{"compound": "CuZn4", "space_group": "I4/m", "method": "DFT-r2SCAN", "E_f [eV per atom]": -0.03}